With r2SCAN, we obtain for an O atom (bonded to 2 In, 1 Ga and 1 Zn; 3.01 Å from the defect) at interstitial H (charge +1; as a hydroxyl; nearest metals Zn at 2.4 Å, Ga at 2.6 Å, Ga at 2.6 Å, In at 3.1 Å and Zn at 3.2 Å) in low-density non-crystalline InGaZnO4 (mass density 5.53 g/cm³) (remark: not checked against measurements; a learned potential made the glass; without the cell's charged background, about 0.2 eV higher per unit of positive charge; with the core hole its sign may differ) an O 1s binding energy shift in the initial-state approximation, relative to the O mean in the pristine film of 0.52 eV and an initial-state O 1s core-level binding energy shift relative to the same atom in the defect-free structure of 0.01 eV.